We ran r²SCAN on Ta4RhIr3 (Pmmm) and found that its ΔH_f is -0.6 eV per atom.

We ran r²SCAN on scandium iridium telluride (Sc7Ir2Te2) (Imm2) and found that its ΔH_f is -1.0 eV per atom.

When yttrium manganese iridium silicide (YMnIrSi2) (I-4m2) is calculated with r²SCAN, the ΔH_f is -1.0 eV per atom.

We ran r2SCAN+rVV10 on cesium tin chloride (Cs2Sn3Cl8) (C2/m) and found that its ΔH_f is -1.5 eV per atom.

When NbKCsSe2S (C2/m) is calculated with r2SCAN+rVV10, the ΔH_f is -1.3 eV per atom.

We ran r²SCAN on europium magnesium aluminum nitride (EuMg2Al2N4) (Cm) and found that its ΔH_f is -1.3 eV per atom.

We ran r²SCAN on Sr2ScPd7P3 (I-4m2) and found that its ΔH_f is -1.0 eV per atom.

We ran r²SCAN on intermetallic PdBe4Al (F-43m) and found that its ΔH_f is -0.4 eV per atom.

When barium aluminum tantalum oxide (Ba2AlTaO6) (R-3m) is calculated with r²SCAN, the ΔH_f is -3.3 eV per atom.

We ran r²SCAN on Li3PdSc3O8 (R-3m) and found that its ΔH_f is -2.7 eV per atom.

We ran r²SCAN on intermetallic LaYPd4Ga2 (Pmc2_1) and found that its ΔH_f is -0.9 eV per atom.

We ran r2SCAN+U on radium manganese oxide (Ra3MnO5) (I4/mcm) and found that its ΔH_f is -2.5 eV per atom.

When intermetallic Sr2Mg2Al15 (R-3m) is calculated with r²SCAN, the ΔH_f is -0.1 eV per atom.

We ran r²SCAN on intermetallic Pd3Au7 (C2/m) and found that its ΔH_f is -0.1 eV per atom.

When intermetallic Mg4PdSn2 (Cmmm) is calculated with r²SCAN, the ΔH_f is -0.3 eV per atom.

When intermetallic ZrPtAg (I4mm) is calculated with r²SCAN, the ΔH_f is -0.7 eV per atom.

We ran r2SCAN+U on strontium iron ruthenium oxide (Sr18Fe6Ru3O34) (C2/m) and found that its ΔH_f is -2.5 eV per atom.

We ran r²SCAN on intermetallic SrLa2Ag2 (P4/mbm) and found that its ΔH_f is -0.2 eV per atom.

When intermetallic La2Ag3GaAl4 (P-4m2) is calculated with r²SCAN, the ΔH_f is -0.4 eV per atom.

When C10H8I3InO2 (P-1) is calculated with r2SCAN+rVV10, the ΔH_f is -0.2 eV per atom.

When intermetallic V15Pt (Pm-3m) is calculated with r²SCAN, the ΔH_f is -0.1 eV per atom.

We ran r2SCAN+rVV10 on yttrium bismuth antimonide (Y5BiSb4) (R-3m) and found that its ΔH_f is -1.4 eV per atom.

When intermetallic Ni2Pd4Zn (C2/m) is calculated with r²SCAN, the ΔH_f is -0.1 eV per atom.

When intermetallic BaMg2AgAu (I4mm) is calculated with r²SCAN, the ΔH_f is -0.4 eV per atom.